DFT results

We ran r2SCAN ΔSCF on r2SCAN+rVV10 geometries on a Cl atom (in Cl3Zr; bonded to Zr; accepting an H bond from O; Cl-Zr 2.46 Å) of the adsorbed product of the step O-H* + ZrCl4 → O-ZrCl3* + HCl on hydroxylated α-Al2O3(0001), with 15.3 bridging OH per nm² (coverage 0.73 per nm²) (remark: its lab check passed, but had no case like this; the product may have lower forms) and found that its Cl 2p3/2 binding energy (referenced to the vacuum level of the adsorbate-free surface, calibrated to one measured line) is 202.39 eV. We ran HSE06 ΔSCF on r2SCAN+rVV10 geometries on a Cl atom (bonded to Mo, and to Zn of the surface) of intact adsorbed MoO2Cl2 on clean surface of InGaZnO4 in the amorphous phase (surface coverage 0.86 nm⁻²) (remark: its lab check passed, but had no case like this; one small patch, and a learned potential made the glass; partly dissociated, with a bond stretched by over 18%; at best metastable, as a reacted form is lower) and found that its Cl 2p3/2 binding energy (referenced to the vacuum level of the adsorbate-free surface, calibrated to one measured line) is 205.47 eV. When a Cl atom (in ClMoO2; bonded to Mo) of the adsorbed product of the step Si-H* + MoO2Cl2 → Si-MoO2Cl* + HCl on (2×1)-reconstructed Si0.5Ge0.5(100) with each dimer atom capped by a single H (surface coverage 0.82 nm⁻²) is calculated with HSE06 ΔSCF on r2SCAN+rVV10 geometries (remark: its lab check passed, but had no case like this; one random arrangement of the alloy; the product may have lower forms; less sure, as electrons probably drifted into a level that the hole pulls down), the Cl 2p3/2 binding energy (referenced to the vacuum level of the adsorbate-free surface, calibrated to one measured line) is 203.84 eV. We ran r2SCAN ΔSCF on r2SCAN+rVV10 geometries on a Cl atom (bonded to Mo, and to 2 Ru of the surface) of intact adsorbed MoOCl4 on (2×2)-O/Ru(0001) (0.25 ML, hcp hollow) (surface coverage 0.99 nm⁻²) (remark: its lab check passed, but had no case like this; at best metastable, as a reacted form is lower) and found that its Cl 2p3/2 core-level binding energy (CLBE, Fermi-level reference, aligned to one measured peak) is 198.76 eV. When a Cl atom (in ClHHfO; bonded to Hf) of the adsorbed product of the step (O)2HfCl2* + H2O → (O)2HfCl(OH)* + HCl (earlier: HfCl4 binds at O-H and loses Cl as HCl, then the grafted group loses Cl as HCl to another O-H) on hydroxylated monoclinic HfO2(-111), with 2.3 terminal OH and 2.3 bridging OH per nm² (coverage 0.76 per nm²) is calculated with HSE06 ΔSCF on r2SCAN+rVV10 geometries (remark: its lab check passed, but had no case like this; the product may have lower forms), the Cl 2p3/2 binding energy (referenced to the vacuum level of the adsorbate-free surface, calibrated to one measured line) is 204.38 eV. We ran PBEsol ΔSCF on r2SCAN+rVV10 geometries on a Cl atom (in Cl2Sn; bonded to Sn, and to Ru of the surface) of reacted SnCl4 (split into Cl2Sn (on Ru) and 2 × Cl (on Al and Ru)) on bare RuAl(110) (coverage 1.00 per nm²) (remark: its lab check passed, but had no case like this; other products may be lower) and found that its Cl 2p3/2 core-level binding energy (CLBE, Fermi-level reference, aligned to one measured peak) is 198.43 eV. When a Cl atom (bonded to Al; one of 3 alike) of intact adsorbed AlCl3 on dried a-SiO2 slab with a free OH coverage of 1.4 nm⁻² and strained Si exposed at the surface (surface coverage 0.69 nm⁻²) is calculated with HSE06 ΔSCF on r2SCAN+rVV10 geometries (remark: its lab check passed, but had no case like this; one small patch, and a learned potential made the glass; the surface is metastable, as it has a lower form; at best metastable, as a reacted form is lower), the Cl 2p3/2 binding energy (referenced to the vacuum level of the adsorbate-free surface, calibrated to one measured line) is 204.52 eV. When a Cl atom (bonded to Si of the surface; one of 2 alike) of reacted SOCl2 (split into OS (on Si) and 2 × Cl (on Si)) on bare Si(100), with buckled dimers (p(2×2)) (coverage 0.85 per nm²) is calculated with r2SCAN ΔSCF on r2SCAN+rVV10 geometries (remark: its lab check passed, but had no case like this; other products may be lower), the Cl 2p3/2 binding energy (referenced to the vacuum level of the adsorbate-free surface, calibrated to one measured line) is 203.94 eV. When a Cl atom (bonded to Mo, and to Al of the surface; one of 2 alike) of intact adsorbed MoO2Cl2 on clean Al(111) surface (surface coverage 0.91 nm⁻²) is calculated with PBEsol ΔSCF on r2SCAN+rVV10 geometries (remark: its lab check passed, but had no case like this; partly dissociated, with a bond stretched by over 18%; at best metastable, as a reacted form is lower), the Cl 2p3/2 core-level binding energy (CLBE, Fermi-level reference, aligned to one measured peak) is 198.66 eV. We ran PBEsol ΔSCF on r2SCAN+rVV10 geometries on a Cl atom (bonded to Sn) of intact adsorbed SnCl4 on clean (010)-oriented NiSi surface (Pnma convention, b shorter than a and c) (surface coverage 0.89 nm⁻²) (remark: its lab check passed, but had no case like this; the thin slab distorts; the surface is metastable, as it has a lower form; partly dissociated, with a bond stretched by over 18%; at best metastable, as a reacted form is lower; a charge-transfer final state, so the main line may lie higher) and found that its Cl 2p3/2 core-level binding energy (CLBE, Fermi-level reference, aligned to one measured peak) is 198.36 eV. When a Cl atom (in ClIn; bonded to In) of reacted InCl3 (split into ClIn (on Rh) and 2 × Cl (on Rh)) on clean Rh(111) surface (surface coverage 1.01 nm⁻²) is calculated with RPBE ΔSCF on r2SCAN+rVV10 geometries (remark: its lab check passed, but had no case like this; other products may be lower; a charge-transfer final state, so the main line may lie higher), the Cl 2p3/2 core-level binding energy (CLBE, Fermi-level reference, aligned to one measured peak) is 198.05 eV. We ran PBEsol ΔSCF on r2SCAN+rVV10 geometries on a Cl atom (bonded to Si; Cl-Si 2.28 Å; one of 2 alike) of intact adsorbed Si2Cl6 on NH2/NH-terminated β-Si3N4(0001) with 6.0 NH2 nm⁻² and 6.0 NH nm⁻² (surface coverage 0.67 nm⁻²) (remark: its lab check passed, but had no case like this) and found that its Cl 2p3/2 binding energy (referenced to the vacuum level of the adsorbate-free surface, calibrated to one measured line) is 202.37 eV. When a Cl atom (in C10H9ClHf; bonded to Hf, and to 2 W of the surface) of reacted HfCp2Cl2 (split into C10H9ClHf (on W), H (on W) and Cl (on W)) on clean W(110) surface (surface coverage 0.88 nm⁻²) is calculated with r2SCAN ΔSCF on r2SCAN+rVV10 geometries (remark: its lab check passed, but had no case like this; other products may be lower), the Cl 2p3/2 core-level binding energy (CLBE, Fermi-level reference, aligned to one measured peak) is 199.44 eV. We ran PBEsol ΔSCF on r2SCAN+rVV10 geometries on a Cl atom (bonded to 3 Mo of the surface) of reacted SiMe3Cl (split into C3H9Si (on O) and Cl (on Mo)) on Mo(110), with half a layer of O in threefold hollows (2×1) (coverage 0.89 per nm²) (remark: its lab check passed, but had no case like this; other products may be lower) and found that its Cl 2p3/2 core-level binding energy (CLBE, Fermi-level reference, aligned to one measured peak) is 199.05 eV. We ran PBEsol ΔSCF on r2SCAN+rVV10 geometries on a surface Cl atom (bonded to 2 Ga; 0.3 Å below the surface's top heavy atom; one of 3 alike) of GaN(0001) surface with three Cl atoms per four surface Ga atoms (remark: its lab check passed, but had no case like this; the slab has an unscreened polarization field) and found that its Cl 2p3/2 binding energy (referenced to the vacuum level, calibrated to one measured line) is 204.86 eV. We ran r2SCAN ΔSCF on r2SCAN+rVV10 geometries on a Cl atom (bonded to 3 Cu of the surface; one of 2 alike) of the adsorbed product of the step MoO2Cl* → MoO2* + Cl* (earlier: MoO2Cl2 dissociates at its bond to Cl) on clean Cu(111) surface (surface coverage 1.14 nm⁻²) (remark: its lab check passed, but had no case like this; the product may have lower forms) and found that its Cl 2p3/2 core-level binding energy (CLBE, Fermi-level reference, aligned to one measured peak) is 198.28 eV.